Calculated properties

We ran PET-OMat-S (machine-learned potential) on the point defect Va$_{\mathrm{Sr}}$[0] in SrNi$_2$Sb$_2$ in No. 129 (30-site supercell, all Δμ = 0 relative to the elemental phases) and found that its energy of formation is 3.19 eV. We ran SOGGA11 on the point defect Ge$_{\mathrm{Sn}}$[0] (site 1 of 2) in SnSi$_2$Ge$_3$ in No. 25 (24-site supercell, all Δμ = 0 relative to the elemental phases) (remark: doubtful: it includes the strain energy of another functional's geometry) and found that its energy of formation is -0.21 eV. We ran MACE-MPA-0 (machine-learned potential) on the point defect Va$_{\mathrm{Al}}$[0] in YTaAl in No. 129 (24-site supercell, all Δμ = 0 relative to the elemental phases) and found that its energy of formation is 2.11 eV. We ran SevenNet-l3i5+D3(BJ) (machine-learned potential) on the point defect Va$_{\mathrm{Hf}}$[0] in Hf$_2$Pt$_2$InBi in No. 122 (24-site supercell, all Δμ = 0 relative to the elemental phases) and found that its energy of formation is 2.81 eV. We ran MACE-MPA-0 (machine-learned potential) on a neutral Al vacancy (site 2 of 4) in InAl2P3 in P3m1 (48-atom cell, from the pure elements) and found that its energy of formation is 3.95 eV. When the point defect Sc$_{\mathrm{Ba}}$[0] in Ba$_2$ScPbO$_6$ in No. 225 (30-site supercell, all Δμ = 0 relative to the elemental phases) is calculated with r2SCAN+rVV10, the energy of formation is -1.87 eV. When the point defect Va$_{\mathrm{Sb}}$[0] in Au$_5$SiSb in No. 123 (28-site supercell, all Δμ = 0 relative to the elemental phases) is calculated with r²SCAN (remark: doubtful), the energy of formation is 0.18 eV. We ran PET-OMAD-S (machine-learned potential) on a neutral C-on-Al antisite in V2AlC MAX phase in P63/mmc (32-atom cell, from the pure elements) and found that its energy of formation is 4.10 eV. When the point defect P$_{\mathrm{i}}$[0] in ordered In$_{0.875}$Al$_{0.125}$P in No. 42 (32-site supercell, all Δμ = 0 relative to the elemental phases) is calculated with HSE (remark: doubtful: it includes the strain energy of another functional's geometry), the energy of formation is 3.79 eV. We ran PET-OMat-S (machine-learned potential) on the point defect Zn$_{\mathrm{i}}$[0] in SrZnB$_2$O$_5$ in No. 5 (27-site supercell, all Δμ = 0 relative to the elemental phases) and found that its energy of formation is 2.31 eV. We ran N12 on the point defect Va$_{\mathrm{Ni}}$[0] (site 2 of 2) in Ni$_6$CuGe in No. 187 (24-site supercell, all Δμ = 0 relative to the elemental phases) (remark: doubtful: it includes the strain energy of another functional's geometry) and found that its energy of formation is 1.38 eV. When a neutral O vacancy (next to 2 Ti) in tetragonal BaTiO3 in P4mm (30-atom cell, from the pure elements) is calculated with MACE-MPA-0 (machine-learned potential) (remark: doubtful: the cell, or its vacuum, may be too small for this result), the energy of formation is 5.12 eV. When a neutral Rb vacancy in Rb2NaRhBr6 in P-3m1 (30-atom cell, from the pure elements) is calculated with r2SCAN+rVV10, the energy of formation is 4.97 eV. When neutral antisite Se on the Te sublattice (Se_Te) in a sheet of In₂SSeTe (35-atom cell, from the pure elements) is calculated with TM (remark: doubtful: it includes the strain energy of another functional's geometry), the energy of formation is -0.61 eV. When the point defect Se$_{\mathrm{S}}$[0] (site 1 of 3) in Ge$_7$S$_3$Se$_4$ in No. 8 (42-site supercell, all Δμ = 0 relative to the elemental phases) is calculated with DFT-LDA (remark: doubtful: it includes the strain energy of another functional's geometry), the energy of formation is 0.20 eV. When a neutral Ag-on-Co antisite (next to 4 Ag, 6 Co and 2 Ni) in Co4Ni3Ag in P2/m (32-atom cell, from the pure elements) is calculated with optPBE-vdW (remark: doubtful: it includes the strain energy of another functional's geometry), the energy of formation is 1.04 eV. We ran r2SCAN+rVV10+SOC on the point defect S$_{\mathrm{Ge}}$[0] in PtGeS$_2$Se in No. 12 (30-site supercell, all Δμ = 0 relative to the elemental phases) (remark: doubtful: it includes the strain energy of another functional's geometry) and found that its energy of formation is 2.99 eV. When the point defect N$_{\mathrm{i}}$[0] in Ta$_4$Al$_2$CN in No. 164 (32-site supercell, all Δμ = 0 relative to the elemental phases) is calculated with r2SCAN+D3(BJ), the energy of formation is -1.50 eV. We ran HSE on a neutral Mn vacancy in Mn2N in P-31m (27-atom cell, Mn-rich) (remark: doubtful: it includes the strain energy of another functional's geometry) and found that its energy of formation is 0.34 eV. When a neutral Fe-on-In antisite in Mn2FeInN in P4/mmm (30-atom cell, from the pure elements) is calculated with r²SCAN, the energy of formation is -0.39 eV. We ran DFT-LDA on the point defect Va$_{\mathrm{As}}$[0] (site 1 of 6) in Ga$_8$PAs$_6$Sb in No. 6 (32-site supercell, all Δμ = 0 relative to the elemental phases) (remark: doubtful: it includes the strain energy of another functional's geometry) and found that its energy of formation is 2.93 eV. We ran PET-OMat-S (machine-learned potential) on the point defect Co$_{\mathrm{Zr}}$[0] (next to 12 Co and 4 Zr) in Zr$_3$Co$_8$Zn in No. 8 (36-site supercell, all Δμ = 0 relative to the elemental phases) and found that its energy of formation is 1.15 eV. We ran SevenNet-0 (machine-learned potential) on the point defect Va$_{\mathrm{Si}}$[0] (site 4 of 6) in CoNi$_5$Si$_6$ in No. 25 (48-site supercell, all Δμ = 0 relative to the elemental phases) and found that its energy of formation is 1.29 eV. When the point defect Zn$_{\mathrm{Co}}$[0] in YCo$_2$Zn$_{10}$ in No. 12 (26-site supercell, all Δμ = 0 relative to the elemental phases) is calculated with r²SCAN, the energy of formation is 0.00 eV. We ran PET-OMAD-S (machine-learned potential) on the point defect Sn$_{\mathrm{i}}$[0] in tin sesquiselenide (Sn$_2$Se$_3$) in No. 166 (Sn-rich limit, 35-atom supercell) (remark: doubtful: it includes the strain energy of another functional's geometry) and found that its energy of formation is 0.40 eV. We ran SCAN+rVV10 on the point defect Va$_{\mathrm{Sc}}$[0] (site 1 of 2) in Sc$_2$BiSbTe$_6$ in No. 8 (30-site supercell, all Δμ = 0 relative to the elemental phases) (remark: doubtful: it includes the strain energy of another functional's geometry) and found that its energy of formation is 5.19 eV. When the point defect Va$_{\mathrm{Ir}}$[0] (next to 6 La and 3 Sb) in LaIrSb in No. 157 (27-site supercell, all Δμ = 0 relative to the elemental phases) is calculated with HSE (remark: doubtful: it includes the strain energy of another functional's geometry), the energy of formation is 0.52 eV. When a neutral Zn-on-Ru antisite in RuPtZnAl in F-43m (32-atom cell, from the pure elements) is calculated with r2SCAN+SOC (remark: doubtful), the energy of formation is 0.42 eV. When a neutral Sb vacancy (site 2 of 3) in In7As2Sb5 in C2/m (42-atom cell, from the pure elements) is calculated with r²SCAN, the energy of formation is 0.22 eV. We ran rev-vdW-DF2 on the point defect Va$_{\mathrm{Zn}}$[0] in Mg$_3$Y$_3$Zn$_2$Al in No. 157 (27-site supercell, all Δμ = 0 relative to the elemental phases) (remark: doubtful: it includes the strain energy of another functional's geometry) and found that its energy of formation is 1.79 eV. When the point defect Va$_{\mathrm{Pd}}$[0] (site 2 of 5) in Hf$_3$Pd$_{12}$Ag in No. 123 (32-site supercell, all Δμ = 0 relative to the elemental phases) is calculated with GAM (remark: doubtful: it includes the strain energy of another functional's geometry), the energy of formation is 1.42 eV. We ran HSE on the point defect Ca$_{\mathrm{Al}}$[0] in Ca$_2$RhAl$_3$ in No. 166 (24-site supercell, all Δμ = 0 relative to the elemental phases) (remark: doubtful: it includes the strain energy of another functional's geometry) and found that its energy of formation is 2.19 eV.